DFT results

amorphous ternary oxide containing indium and zinc in a mole ratio of 2 to 1, In atom (bonded to 6 O at 2.12 to 2.27 Å), quenched structure 5, no defects by LAK on r2SCAN geometries (remark: such values missed their lab check, which had only other elements; a learned potential made the glass) => quadrupole coupling constant C_Q of ¹¹⁵In -146 MHz
non-crystalline In–Ga–Zn oxide with [In]:[Ga]:[Zn] = 4:1:1, In atom (bonded to 5 O; 3.63 Å from the defect) at an O vacancy with one H 4.1 Å away (charge -1; as H on metal; the missing O was bonded to 3 In and 1 Ga; the metals nearest to the vacant site are In at 1.6 Å, In at 1.7 Å, In at 2.5 Å, In at 3.3 Å and In at 3.4 Å) by HSE06 on r2SCAN geometries (remark: such values missed their lab check, which had only other elements; a learned potential made the glass; it may ionize in a larger cell; metals trap two of the electrons, and in HSE06 such forms are almost never as stable as charge +1) => quadrupole coupling constant C_Q of ¹¹⁵In -191 MHz
non-crystalline In–Ga–Zn oxide with [In]:[Ga]:[Zn] = 5:1:3, In atom (bonded to 5 O; to 6 O without the defect; 2.35 Å from the defect) at an O vacancy (charge +2; the missing O was bonded to 2 In and 2 Zn; nearest metals Zn at 1.8 Å, Zn at 2.0 Å, In at 2.4 Å, In at 2.4 Å and Ga at 3.1 Å) by HSE06 on r2SCAN geometries (remark: such values missed their lab check, which had only other elements; a learned potential made the glass; includes a lasting rearrangement of the glass) => quadrupole coupling constant C_Q of ¹¹⁵In 238 MHz
non-crystalline In–Ga–Zn oxide with [In]:[Ga]:[Zn] = 10:1:1, In atom (bonded to 5 O at 2.04 to 2.55 Å), quenched structure 7, no defects by r2SCAN with semicore states (remark: such values missed their lab check, which had only other elements; a learned potential made the glass) => quadrupole coupling constant C_Q of ¹¹⁵In 314 MHz